{"formula": "CuVTa", "sg": "Cmmm", "xc": "DFT-r2SCAN", "theoretical density [g/cm3]": 11.37, "⟨dNN⟩ [Å]": 2.634, "lattice parameter along the a axis [Å]": 4.035, "lattice parameter b [Å]": 12.62, "lattice constant c [Å]": 3.388, "average distance from V to its 14 nearest neighbors [Å]": 2.851}
{"formula": "ZnLaC", "sg": "C2/m", "case": "Al_Zn defect, 1 of 8 replaced", "xc": "r2SCAN+rVV10", "electronic DOS in a window of about ±0.4 eV centered on the Fermi energy [states/eV per atom]": 0.621}
{"formula": "trivanadium tetrasulfide (V3S4)", "sg": "C2/m", "case": "(110) face, 6.1 Å thin film", "xc": "DFT-r2SCAN", "remark": "not the ground state; doubtful", "workfunction [eV]": 5.08}
{"formula": "ordered In0.625Al0.375Sb", "sg": "Amm2", "case": "Se_Sb defect (site 4 of 6), 1 of 16 replaced", "xc": "DFT-r2SCAN", "ΔE_sub [eV]": -0.08}
{"formula": "Zr4RhCo", "sg": "I422", "case": "neutral B interstitial, 24-atom cell", "xc": "DFT-PBEsol", "electronic DOS in a window of about ±0.4 eV centered on the Fermi energy [states/eV per atom]": 1.066}
{"formula": "Sn3Ge7Si2", "sg": "C2", "case": "neutral Ge vacancy (site 6 of 6), 36-atom cell, from the pure elements", "xc": "PET-OMAD-S (machine-learned potential)", "E_f [eV]": 2.17}
{"formula": "InAuPd4", "sg": "C2/m", "xc": "PET-MAD-S 1.6 (machine-learned potential)", "E_form [eV atom⁻¹]": -0.36}
{"formula": "Fe2Co3Ni4", "sg": "C2/m", "case": "Pd substituting for Ni (next to 5 Co, 2 Fe and 5 Ni), 1 in 16", "xc": "DFT-r2SCAN", "electronic DOS in a window of about ±0.4 eV centered on the Fermi energy [states/eV per atom]": 0.749, "electron spin polarization in an energy window around EF [%]": -63.23, "total magnetization of the cell [Bohr magnetons]": 55.45, "largest atomic spin magnetic moment [Bohr magnetons]": 3.080}
{"formula": "Ti2Pt9In", "sg": "P4/mmm", "xc": "DFT (LDA)", "electronic DOS in a window of about ±0.4 eV centered on the Fermi energy [states/eV per atom]": 0.423}
{"formula": "SnAsTe3", "sg": "R3m", "case": "atomically thin sheet, layer count 1", "xc": "r2SCAN+rVV10", "workfunction [eV]": 5.01}
{"formula": "CoCuS2", "sg": "R-3m", "case": "(11-20) face, 14.9 Å thin film", "xc": "DFT-r2SCAN", "surface energy σ [J m-2]": 0.83}
{"formula": "Al4CuNi5", "sg": "P4/mmm", "case": "(101) face, 11.3 Å thin film", "xc": "DFT-r2SCAN", "surface energy σ [J m-2]": 2.47}
{"formula": "HgCd7S7Se", "sg": "Cm", "case": "neutral V_Cd defect (site 2 of 5), 32 atoms per supercell", "xc": "DFT (LDA)", "remark": "doubtful", "total magnetization of the cell [Bohr magnetons]": 0.252, "largest atomic spin magnetic moment [Bohr magnetons]": 0.080}
{"formula": "gamma′-gallium selenide", "xc": "TASK", "calculated direct gap Eg,dir [eV]": 2.087, "experimental value": "GaSe (hexagonal layered): smallest direct gap 2.2 eV"}
{"formula": "ordered Nb3Al0.5Ga0.5", "sg": "Pm-3", "xc": "WC", "electronic DOS in a window of about ±0.4 eV centered on the Fermi energy [states/eV per atom]": 1.282}
{"formula": "IrPTe", "sg": "Pmn2_1", "xc": "DFT-r2SCAN", "lattice parameter along the a axis [Å]": 3.853, "lattice parameter b [Å]": 4.947, "lattice constant c [Å]": 6.070, "theoretical density [g/cm3]": 10.07, "⟨dNN⟩ [Å]": 2.443, "minimum atomic pair distance r_min [Å]": 2.388}